When AgCuNi2O4 (space group No. 187) is calculated with DFT-PBEsol, the net moment is 0.2 μB per atom.